Calculated properties

[DFT-PBE] CrB-type NbB (Cmcm), (001) surface, 7.9 Å film: work function = 3.46 eV; vs measured: NbB (Cmcm): work function = 3.61 eV (298 K)
[DFT-PBE] SnSb (No. 123), (100) face, 18.6 Å film: work function = 4.21 eV